{"compound": "VZn intermetallic", "space_group": "P4/nmm", "method": "r²SCAN", "V/N [Å3/atom]": 14.0}
{"compound": "Ba6Bi4O", "space_group": "P4/mnc", "method": "r2SCAN+rVV10", "density ρ [g/cm^3]": 6.50, "energy above the convex hull of competing phases [meV/atom]": 102, "energy of cohesion [eV atom⁻¹]": 3.80}
{"compound": "CsNbO6Te", "space_group": "P4122", "method": "r²SCAN", "formation energy [eV atom⁻¹]": -2.08}
{"compound": "yttrium vanadium oxide Y3VO6", "space_group": "R-3", "method": "r2SCAN+U", "formation energy [eV atom⁻¹]": -3.60}
{"compound": "tantalum niobium bismuth selenide Ta2Nb2BiSe", "space_group": "Pmma", "method": "r²SCAN", "bulk modulus [GPa]": 55}
{"compound": "Pt3S8Se6Ta3W(0001)", "space_group": "P-3", "method": "the study of adsorption in BEEF-vdW (on RPBE's structures)", "standard deviation of the carbon adsorption energy over the BEEF-vdW ensemble [eV]": 0.26, "BEEF-vdW ensemble spread in ΔE_ads(CH3) [eV]": 0.13, "Bayesian error estimate (BEEF-vdW) for the difference in carbon and CH3 adsorption energies [eV]": 0.30}
{"compound": "hafnium antimonide Hf2Sb", "space_group": "I4/mmm", "system": "(001) face", "method": "GGA-PBEsol", "work function φ [eV]": 3.46}
{"compound": "uranium rhenium boride UReB4", "space_group": "Pbam", "method": "r²SCAN", "formation energy [eV atom⁻¹]": -0.58}
{"compound": "Ca2Nd2Mn2O9", "space_group": "P321", "method": "HSE", "remark": "4f levels left out", "calculated electronic band gap [eV]": 4.05}
{"compound": "titanium cadmium zinc boride Ti4Cd2Zn2B7", "space_group": "P-3m1", "method": "r²SCAN", "net spin moment [Bohr magnetons per atom]": 0.00}
{"compound": "rubidium silver bismuth selenide Rb2AgBiSe4", "space_group": "Fddd", "method": "r2SCAN+rVV10", "density ρ [g/cm^3]": 5.37, "energy of cohesion [eV atom⁻¹]": 2.90, "density of states at the Fermi energy [per eV per atom]": 0.123}
{"compound": "GaAsO4", "space_group": "P-1", "method": "r²SCAN", "formation energy [eV atom⁻¹]": -1.62, "observed": "GaAsO4 (P3121): formation enthalpy -240.6 kcal/mol (298 K)"}
{"compound": "TaRe4N3", "space_group": "P-6m2", "method": "r²SCAN", "formation energy [eV atom⁻¹]": -0.36}
{"compound": "LaPd4Al intermetallic", "space_group": "P4/mmm", "method": "r²SCAN", "net spin moment [Bohr magnetons per atom]": 0.00}
{"compound": "GeO5Sr3", "space_group": "Pa-3", "method": "GGA-PBEsol", "density ρ [g/cm^3]": 5.07, "energy above the convex hull of competing phases [meV/atom]": 24}
{"compound": "radium indium protactinium oxide Ra2InPaO6", "space_group": "Fm-3m", "system": "potassium incorporated on the radium sublattice", "method": "the study of a defect in HSE06 (in r2SCAN's lattice)", "HSE06 donor ionization energy [eV]": 4.99, "HSE06 defect acceptor level above the VBM [eV]": 0.23, "distance of the deepest charge transition level from the closer band edge, calculated with HSE06 [eV]": 0.23}